Computed values

crystal  space group  case  method  length of the defect's C-C bond [Å]  d(O–C) at the defect [Å]
4H-silicon carbide  P6<sub>3</sub>mc  C self-interstitial adjacent to interstitial O (C<sub>i</sub>–O<sub>i</sub>), 4H polytype, charge -1, Cs symmetry  RPBE at r2SCAN's lattice  1.411  1.427